DFT results

Crystal, Space group, Case, Theory, Result
Fm-3m PbSe(110)/Fd-3m La2Zr2O7(110) interface, -, -, r2SCAN+rVV10 with HSE06 band edges, valence offset (film less substrate) 2.60 eV; conduction offset (film less substrate) -2.64 eV
MnNi7As2 (manganese nickel arsenide), I4/mmm, (0 0 1) slab, DFT-r2SCAN, work function 4.3 eV